First-principles data

Au4Tl2S3 (space group No. 59)
functional: DFT-r2SCAN
computed maximum gap around the Fermi energy: 1.348 eV
computed E_LUMO − E_HOMO: 1.348 eV
experimental value: Au4Tl2S3 (phase not stated): band gap 1.63 eV (direct)

MoNbAs3 (space group No. 8)
functional: PET-OMAD-S (machine-learned potential)
formation energy per atom: -0.37 eV/atom

tetragonal perovskite TiSnO3
functional: r²SCAN+rVV10
formation energy per atom: -2.53 eV/atom

YSc5S6 (space group C2/m), (010) surface, 16.5 Å film
functional: DFT-r2SCAN
γ_surf: 1.08 J/m2